r2SCAN meta-GGA gives MgZrAu2 [Fm-3m] a ΔH_f of -0.64 eV/atom.
DFT (PBEsol) gives GaOs2O6 [P42/mnm] a theoretical density of 9.65 g cm⁻³ and a N(E_F) of 0.79 per eV per atom.
DFT (PBE) predicts that YAl(BO3)2 [R-3] has a net magnetization of 0.00 μ_B/atom.
r2SCAN+rVV10 gives Mn2NBr [P4/mmm] a ΔH_f of -0.49 eV/atom.